{"formula": "NaMgAsO4", "sg": "I-4", "case": "5 GPa", "xc": "r²SCAN", "remark": "without LO-TO splitting", "highest optical phonon frequency at Γ [cm-1]": 868}
{"formula": "AlB2-type titanium diboride", "xc": "r2SCAN+D3(BJ)-ATM", "average DOS within approximately ±0.4 eV of the Fermi level [states/eV per atom]": 0.133, "intraband plasma frequency ω_p (isotropic average) [eV]": 3.734, "in-plane Drude plasma frequency [eV]": 3.831, "direction-averaged ρλ [10⁻¹⁶ Ω m²]": 22.49, "resistivity–mean free path product in the basal plane [10⁻¹⁶ Ω m²]": 20.66, "ρλ along the c-axis [10⁻¹⁶ Ω m²]": 27.35}
{"formula": "Cd3In2GaP3Se3", "sg": "Cm", "xc": "HISS+SOC", "calculated lowest direct bandgap [eV]": 1.804}
{"formula": "Nb2MoZn", "sg": "P4/mmm", "xc": "SCAN", "remark": "doubtful: it includes the strain energy of another functional's geometry", "ΔH_f [eV atom⁻¹]": -0.11}
{"formula": "Tl2CdZnF6", "sg": "P4/mmm", "case": "ε_biax = -1.2% in the (001) plane", "xc": "HSE", "volume [A^3/atom]": 16.0}
{"formula": "SrPdCd4", "sg": "F-43m", "xc": "WC", "average DOS within approximately ±0.2 eV of the Fermi level [states/eV per atom]": 0.091}
{"formula": "CaMgAl", "sg": "Imma", "xc": "r²SCAN", "ΔH_f [eV atom⁻¹]": -0.21}
{"formula": "W3Cr", "sg": "Fm-3m", "xc": "GGA-PBEsol", "remark": "doubtful", "⟨v_F⟩ [10⁵ m/s]": 3.934}